DFT results

## Rh4Ni2Ce2B (I4/mmm)
r2SCAN results
B_0: 180 GPa

## SrCaRu2O6 (Pmc21), neutral O vacancy
r2SCAN results
ΔM_tot per vacancy: 0.00 μ_B